{"compound": "interstitial N near the interface of amorphous HfO2 on amorphous InGaZn4O7", "system": "0.6 Å into the amorphous HfO2 from interface 2, bonded to 3 O at charge +5, bonded to 1 Hf + 1 In + 1 O + 1 Zn at charge -1", "method": "TASK", "remark": "one site in one model; shallow levels aren't counted; includes a wider rearrangement of the stack; the defect moves or rebonds away from this site; its depth differs with its charge", "energetically favored charge state with the Fermi level at the top of the valence band of amorphous InGaZn4O7 [e]": 5, "stable charge q with the Fermi energy at the amorphous InGaZn4O7 conduction-band edge [e]": -1}
{"compound": "interstitial oxygen near the interface between amorphous Al2O3 and the underlying amorphous InGaZn4O7", "system": "d = 6.4 Å from interface 2 into a-InGaZn4O7, bonding: 3 In (q = 0), 3 In (q = -2)", "method": "HSE06", "remark": "one site in one model; shallow levels aren't counted; includes a wider rearrangement of the stack; the defect moves or rebonds away from this site; its depth differs with its charge", "energetically favored charge state with the Fermi level at the top of the valence band of amorphous InGaZn4O7 [e]": 0.00, "stable charge q with the Fermi energy at the amorphous InGaZn4O7 conduction-band edge [e]": -2}